Simulation summary

formula	space group	functional	result
Ag2ZnO2	C2/c	DFT (r2SCAN)	density ρ 6.26 g/cc; E_coh 3.22 eV atom⁻¹
Cs3Al2F9	R3m	DFT (r2SCAN)	density ρ 4.06 g/cc; formation energy with respect to competing phases 0 meV per atom; E_coh 4.80 eV atom⁻¹
LuAsTe	#129	r²SCAN+rVV10	density ρ 8.79 g/cc; formation energy with respect to competing phases 32 meV per atom; E_coh 4.58 eV atom⁻¹; D(E_F) 0.33 per eV per atom
SrHfV₂O₈	#12	DFT (r2SCAN)	density ρ 4.48 g/cc; formation energy with respect to competing phases 1 meV per atom; E_coh 6.43 eV atom⁻¹
MnCrO₃	#146	r²SCAN+U	density ρ 5.18 g/cc
CsZnP	#194	r²SCAN+rVV10	density ρ 4.58 g/cc; formation energy with respect to competing phases -79 meV per atom; E_coh 2.55 eV atom⁻¹
EuNBr	#12	DFT (r2SCAN)	density ρ 5.77 g/cc; E_coh 4.30 eV atom⁻¹
Co₂VO₅	#9	DFT (r2SCAN)	density ρ 5.48 g/cc; formation energy with respect to competing phases 70 meV per atom; E_coh 5.33 eV atom⁻¹